DFT results

## Cu2Ge (space group Pnma, no. 62)
DFT-LDA results
calculated band gap: 0.00 eV